Calculated properties

manganese chromium selenide (Mn₃Cr₃Se₈) [#166] | r2SCAN meta-GGA | E_f -0.87 eV/atom
intermetallic HfCo [#63] | r2SCAN meta-GGA | n(Hf 5d) per atom summed over filled states 3.1 | occupied Hf 5d band center relative to the Fermi level -2.46 eV | n(Co 3d) per atom summed over filled states 7.8 | occupied Co 3d band center relative to the Fermi level -2.13 eV
silver bismuth selenide (AgBi₃Se₅) [#12] | r²SCAN+rVV10 | Pugh's ductility index (B/G) 2.50 | compressional wave velocity 3.02 km s⁻¹ | speed of sound (transverse waves) 1.54 km s⁻¹ | average speed of sound 1.73 km s⁻¹ | θ_D 171 K | lower limit of lattice thermal conductivity 0.37 W/(m K)
thallium copper palladium bromide (Tl₃Cu₂PdBr₈) [#164] | HSE06 hybrid DFT | calculated spin-resolved band gap (one channel) 1.06 eV
SrIrGe [P-6m2] | r2SCAN meta-GGA | interband contribution to ε_2 at 0.5 eV 29 | interband contribution to ε_2 at 0.75 eV 9.4 | interband contribution to ε_2 at 1 eV 4.7 | interband contribution to ε_2 at 1.25 eV 3.3 | interband contribution to ε_2 at 1.5 eV 9.0 | interband contribution to ε_2 at 2 eV 14
dysprosium nickel phosphide (DyNi₄P₂) [#136] | r2SCAN meta-GGA | reflectance at 450 nm 40 % | reflectance at 550 nm 48 % | reflectance at 633 nm 53 % | reflectance at 650 nm 54 %
BaCaAsH [P63mc] | r²SCAN+rVV10 | volume per atom 27.9 Å3/atom
C₁₆H₁₂N₈PdPtS₄ [#12] | r²SCAN+rVV10 | energy separation ΔE to the next valence band 0.42 eV